Computed values

PBE gives Sr2ZrTiO6 (space group I4/m, tetragonal) (remark: doubtful: it includes the strain energy of another functional's geometry) a mixing enthalpy with respect to I4/mcm SrTiO3 and I4/mcm SrZrO3 of 7.956 meV atom⁻¹.